Fe2Rh3In in P-3m1, +0.5% biaxial strain in the (11-20) plane; PBEsol; net moment: 1.40 μB per atom
GdOI in Fddd, orthorhombic; PBE+U; net moment: 0.00 μB per atom
Co3Au3Sn2 in P-6m2, hexagonal, +3% isotropic strain within the (0001) plane; PW91; net moment: 0.42 μB per atom
FeMo2 in P-3m1, trigonal, P-3m1 configuration, 50% heteroatomic pairs; PBEsol; net moment: 0.82 μB per atom
VNbSe4 in P-6m2, hexagonal, +1.6% isotropic strain within the (0001) plane; vdW-DF-cx; net moment: 0.14 μB per atom
BaSrMgReO6 in F-43m, cubic, [001] axis strained uniaxially by +0.75%; PW91; net moment: 0.10 μB per atom
Ba2Mn7F18 in P-1, triclinic; r²SCAN; net moment: 0.18 μB per atom
CoGa2O4 in Fd-3m, cubic, [110] axis strained uniaxially by +1%; PBE; net moment: 0.00 μB per atom
FeVN2Br2 in P-6m2; rev-vdW-DF2; net moment: 0.75 μB per atom
Zn3Mn in Pm-3m, cubic, cell parameters taken from Ni3Mn; LDA; net moment: 0.31 μB per atom
Sr3VRuO7 in I4mm, tetragonal; PBE+U; net moment: 0.00 μB per atom
Sr2HfMnO6 in P4/mmm, +3% uniaxial strain along [100]; PBEsol (remark: not the ground state); net moment: 0.30 μB per atom